We ran r2SCAN on Rh2Sn on GaP(001) and found that its interface energy E_int is 0.54 J/m^2.